Computed values

| Crystal | Case | Theory | Quadrupole coupling eQVzz/h of ⁷⁵As [MHz] | Field-gradient asymmetry η | Net spin on the atom (in its Voronoi cell) [electrons] | Net s spin on the atom (in its PAW sphere) [electrons] | Net p spin on the atom (in its PAW sphere) [electrons] |
|---|---|---|---|---|---|---|---|
| cubic GaAs | B substituting for Ga paired with a vacant Ga site, charge -2, spin 1/2, about Cs symmetry, nucleus: As with 4 Ga at 2.45 to 2.48 Å, 3.97 Å from the atom with the most spin, mean of 2 alike | HSE06 hybrid DFT | 9.71 | 0.60 | 0.042 | 0.001 | 0.024 |